DFT-r2SCAN run on HgMg2PbTe4 (#10) finished: D_calc = 6.820 g/cm3, average nearest-neighbor distance = 2.972 angstrom, a-axis lattice constant = 7.522 angstrom, b = 4.341 angstrom, c = 7.684 angstrom, β (conventional cell) = 110.2 degrees